Within r2SCAN meta-GGA, a (10-14) slab of NaSmS2 (#166) is found to have a specific surface energy of 0.50 J/m².

Within r2SCAN meta-GGA, a (0 1 6) slab of CoSi (#14) (nonmagnetic calculation) is found to have a specific surface energy of 2.14 J/m².

A (10-14) slab of Hf2Ni9Ge (#160) (nonmagnetic calculation) was studied in r2SCAN meta-GGA, where its specific surface energy equals 2.25 J/m².

Within r2SCAN meta-GGA, a (0001) slab of Sr4Tc5O15 (#166) is found to have a specific surface energy of 1.41 J/m².

A (2 1 0) slab of MgZnSe2 (#33) was studied in r2SCAN meta-GGA, where its specific surface energy equals 0.43 J/m².

A (10-14) slab of Mn2Cu3Ga (#166) was studied in r2SCAN meta-GGA, where its specific surface energy equals 1.78 J/m².

Within r2SCAN meta-GGA, a (21-30) slab of Zr2(CN2)N2 (#194) is found to have a specific surface energy of 1.24 J/m².

Within r2SCAN meta-GGA, a (1 0 2) slab of Nb3V2Mn7 (#123) is found to have a specific surface energy of 2.17 J/m².

Within r2SCAN meta-GGA, a (1 0 1) slab of SrCa3Pb2Sn2Po6Te2 (#69) is found to have a specific surface energy of 0.35 J/m².

A (01-18) slab of InSn2Sb (#160) was studied in r2SCAN+rVV10, where its specific surface energy equals 0.68 J/m².

Within DFT (PBEsol), a (2 1 1) slab of Ca2NiRh5B2 (#127) is found to have a specific surface energy of 1.71 J/m².

A (1 1 0) slab of spinel CdCr2S4 was studied in r2SCAN meta-GGA (remark: may be polar), where its specific surface energy equals 0.96 J/m².

The (10-11) surface of NbMn2AlC2 (P63/mmc) was studied in DFT (PBEsol), where its specific surface energy equals 2.22 J/m².

Within r2SCAN meta-GGA, the (11-23) surface of Y2Fe14Co3 (R-3m) is found to have a specific surface energy of 2.15 J/m².

A (11-21) slab of Pd7B3 (#186) was studied in r2SCAN meta-GGA, where its specific surface energy equals 1.63 J/m².

Within r2SCAN meta-GGA, a (1 0 0) slab of Mn3Ga (#221) is found to have a specific surface energy of 1.60 J/m².

Within r2SCAN meta-GGA, a (1 0 3) slab of Al2Ge2O7 (#10) is found to have a specific surface energy of 1.21 J/m².

Within r2SCAN+rVV10, a (1 0 2) slab of AgMn2AlTe4 (#82) is found to have a specific surface energy of 0.48 J/m².

The (100) surface of Zr4TaWTc4C5 (Pma2) was studied in DFT (PBEsol), where its specific surface energy equals 2.09 J/m².

A (01-18) slab of Ba2Sb2Te3 (#166) was studied in r2SCAN+rVV10, where its specific surface energy equals 0.41 J/m².

Within r2SCAN meta-GGA, a (2 1 0) slab of TiO2 (#224) is found to have a specific surface energy of 0.65 J/m². As measured, TiO2 (rutile, P42/mnm) has a mean surface energy of 2.2 J/m² (surface enthalpy).

Within r2SCAN meta-GGA, a (3 1 -2) slab of Y4N2SeS2 (#12) is found to have a specific surface energy of 0.72 J/m².

Within r2SCAN meta-GGA, a (10-11) slab of WReC2 (#194) is found to have a specific surface energy of 3.47 J/m².

The (20-3) surface of Ti2TcO6 (C2/m) was studied in r2SCAN meta-GGA, where its specific surface energy equals 0.83 J/m².